Simulation summary

zinc-blende GaAs, zinc-silicon pair ($\mathrm{Zn_{Ga}}$–$\mathrm{Si_{As}}$), charge -1, spin 1/2, about C3v symmetry, nucleus: As with 4 Ga at 2.45 to 2.48 Å, 3.95 Å from the atom with the most spin, mean of 3 alike; hybrid DFT (HSE06) (remark: rough, as it's sensitive to the k-mesh); arsenic-75 quadrupolar coupling constant C$_{Q}$ -6.87 MHz; quadrupole asymmetry parameter 0.88